Computed values

compound, symmetry, case, method, remark, calculated E_g (direct) [eV], measured
triclinic CaGe2O5, -, -, hybrid DFT (HSE06), -, 4.611, -
CdZn5S6, R3, +1.5% uniaxial strain along [11-20], DFT (PBEsol), -, 1.828, -
GaSbSe, Cm, at 1 GPa, rev-vdW-DF2, -, 1.321, -
InWN3, Pmc21, -, DFT (r2SCAN), -, 1.391, -
PdSBr, "C2/m, monoclinic", -, r2SCAN+rVV10, -, 1.024, -
C20H17N3O3, "P1, triclinic", -, mTASK, -, 3.828, -
TlI-type SnS, -, +0.8% uniaxial strain along [010], HSEsol, "doubtful: the k-points may have missed a band edge, or a crossing of bands", 1.113, "unstrained SnS (orthorhombic, Pnma): smallest direct gap 1.3 eV"
HfW2O8, P-3m1, -, HSE06+D3(BJ), -, 5.162, -
In4GaP3As2, "Imm2, orthorhombic", +1% biaxial strain in the (001) plane, DFT (PBEsol), doubtful: the gap is so narrow that the bands may be crossed or inverted, 0.142, -
PbZnOTe, "P6_3mc, hexagonal", -, DFT (PBEsol), -, 1.852, -
Te, "Pnnm, orthorhombic", -, HSE06+D3(BJ), -, 1.131, Te (P3121): band gap 0.34 eV (300 K)
C6H8Cl2N2Pd, "P2/c, monoclinic", "+2% biaxial strain in the (010) plane, other dimensions held", DFT (r2SCAN), -, 1.696, -
Ag3CuSe2, Ibam, -, HSEsol, -, 1.406, -
Hg2BeSTe2, "I-4m2, tetragonal", -, hybrid DFT (HSE06), -, 0.904, -
Mg3Be4STe6, R3m, -, hybrid DFT (HSE06), -, 2.833, -
C8H6Se2, P21/c, at 6 GPa, r2SCAN+rVV10, -, 2.362, -
MgPbSSe, "P-6m2, hexagonal", -, DFT (PBEsol), -, 0.882, -
K2CdSnI6, R3, -, GW (G0W0@r2SCAN), -, 2.936, -
Sr4CuAuSb2, "P4/mmm, tetragonal", -, mBJ, -, 0.522, -
H4GeNBr3, "R3, rhombohedral", on the lattice of H4GeNCl3, HSE06+D3, doubtful: two programs disagree under rev-vdW-DF2, 2.248, -
H3CdSBr3, "P1, triclinic", -, HSE06+D3(BJ), -, 3.618, -
MgZn2Se2Te, "P3m1, trigonal", -, r2SCAN0, -, 2.326, -
PbGeSi4N8, "I-4, tetragonal", -, mBJ, -, 3.053, -
wurtzite BeO, "P6_3mc, hexagonal", +1.8% shear strain between [11-20] and [1-100], DFT-LDA, -, 7.639, unstrained BeO (P63mc): band gap 10.6 eV